First-principles data

Formula	Symmetry	System	Functional	Result
Sr2Ca2Mg	I4/mmm	-	DFT (PBEsol)	lattice parameter a 4.154 Å; cell parameter along the c axis 23.61 Å; volumetric mass density 2.280 g/cm³; mean NN distance 3.654 Å; shortest interatomic distance 3.561 Å
indium gallium selenide InGa₃Se₄	P1, no. 1	-	r2SCAN+D3(BJ)	lattice parameter a 7.624 Å; cell parameter along the b axis 7.637 Å; cell parameter along the c axis 16.73 Å
IrCo₄Cu₃Al₈ intermetallic	Pmm2, no. 25	-	DFT (PBEsol)	lattice parameter a 2.887 Å; cell parameter along the b axis 5.769 Å; cell parameter along the c axis 11.65 Å
calcium wolframate	I4₁/a, no. 88	Y incorporated on the Ca sublattice (Y_Ca), x_Y = 12.5%	DFT (r2SCAN)	lattice parameter a 5.248 Å; cell parameter along the c axis 11.31 Å; average bond length at the dopant site (8 nearest neighbors) 2.366 Å; ΔV/V (per-atom volumes) -0.847 %
beryllium iron silicide Be₄FeSi	F-43m, no. 216	Ru incorporated on the Fe sublattice (Ru_Fe), 1/8 substitution	DFT (r2SCAN)	lattice parameter a 5.834 Å; average bond length at the dopant site (16 nearest neighbors) 2.474 Å; ΔV/V (per-atom volumes) 1.281 %
sodium aurate	Cmcm, no. 63	-	DFT (r2SCAN)	lattice parameter a 3.548 Å; cell parameter along the b axis 11.24 Å; cell parameter along the c axis 5.885 Å
scandium indium gallium nitride ScIn₂Ga₂N₅	Cm, no. 8	-	hybrid DFT (HSE06)	lattice parameter a 11.10 Å; cell parameter along the b axis 3.360 Å; cell parameter along the c axis 8.285 Å; volumetric mass density 5.954 g/cm³; mean NN distance 2.017 Å; lattice angle β of the conventional cell 119.1 deg
BaAgSF	P4/nmm	As substituting for S, 1 in 8	DFT (r2SCAN)	lattice parameter a 4.259 Å; cell parameter along the c axis 9.397 Å; average bond length at the dopant site (4 nearest neighbors) 2.627 Å; ΔV/V (per-atom volumes) 0.987 %
Ca3NTe	Pm-3m	-	DFT (r2SCAN)	lattice parameter a 4.855 Å
LaYAgCu intermetallic	F-43m, no. 216	Ca incorporated on the Y sublattice (Ca_Y), 1/8 substitution	DFT (PBEsol)	lattice parameter a 7.215 Å; average bond length at the dopant site (8 nearest neighbors) 3.216 Å; ΔV/V (per-atom volumes) 0.462 %
Ga₈As₃Sb₅	P1, no. 1	Sn incorporated on the Sb sublattice (Sn_Sb) (site 5 of 5), 1/10 substitution	DFT (r2SCAN)	lattice parameter a 4.205 Å; cell parameter along the b axis 7.283 Å; cell parameter along the c axis 14.05 Å; average bond length at the dopant site (4 nearest neighbors) 2.597 Å; ΔV/V (per-atom volumes) -0.152 %
Fe₃PdNi₄ intermetallic	Pmma, no. 51	Ru incorporated on the Fe sublattice (Ru_Fe) (site 3 of 3), 1/12 substitution	DFT (r2SCAN)	lattice parameter a 8.305 Å; cell parameter along the b axis 5.138 Å; cell parameter along the c axis 4.401 Å; average bond length at the dopant site (12 nearest neighbors) 2.577 Å; ΔV/V (per-atom volumes) 0.868 %